{"compound": "(101) surface of α-cristobalite SiO₂ with 4.9 Q³ silanols per nm²", "system": "reaction O-Ti(OEt)3* + H → O-Ti(OEt)2* + EtOH (ligand's removal by a hydrogen atom; following O-H* + Ti(OEt)4 → O-Ti(OEt)3* + EtOH; the grafted Ti is bonded to one O of the surface), cell area 1.63 nm²", "method": "HSE06-D3(BJ)//r²SCAN+rVV10 with a ωB97M-V cluster correction", "remark": "not checked against measurements", "E(pre-reaction complex) − E(surface) − E(gas-phase reactant) [eV]": 0.07, "energy of the separated products relative to the separated reactants [eV]": -0.74, "energy change on going from infinitely separated reactants to surface-bound products, before any desorb [eV]": -1.46, "ΔE for desorption of the volatile product [eV]": 0.71}